Computed values

crystal; system; method; remark; harmonic freq. (intensity-weighted avg.) [1/cm]; vibrational wavenumber in the harmonic approximation with hydrogen exchanged for deuterium [1/cm]
α-cristobalite SiO2(101) surface with 4.9 single silanol groups per nm²; "band of the skeletal bend at CH bonded to two C and O (mixed with the rock of CH3 bonded to C; skeletal bend at Hf bonded to two Cl and three O; 2 modes per cell) at the reacting site after the step O-HfCl3* + iPrOH → O-HfCl2(OiPr)* + HCl (earlier: HfCl4 binds at O-H and loses Cl as HCl), cell area 1.6 nm²"; r²SCAN+rVV10; "such values missed their lab check in r2SCAN+rVV10; the product may have lower forms"; 458; 414